First-principles data

* Sr2Pd4P3Sb (space group P-4m2), Pb substituting for Sb, 1 in 4: rMS-RPBEl D(E) averaged from about 0.4 eV below to about 0.4 eV above EF 0.491 states/eV per atom
* MoAl5 (space group C2/c), Si substituting for Mo, 1 in 6: hybrid DFT (HSE06) D(E) averaged from about 0.4 eV below to about 0.4 eV above EF 0.280 states/eV per atom